Calculated properties

Task: estimate the HSE06 on r2SCAN geometries result for an O atom (bonded to 1 In, 1 Ga and 1 Zn; 3.40 Å from the defect) at an O vacancy (charge 0; the missing O was bonded to 2 In and 1 Zn; nearest metals In at 1.8 Å, Zn at 2.1 Å, In at 2.5 Å, Ga at 3.1 Å and Ga at 3.6 Å) in low-density a-InGaZnO4 model with ρ = 5.24 g·cm⁻³ (remark: such values missed their lab check; a learned potential made the glass).
Answer: ¹⁷O C_Q -4.16 MHz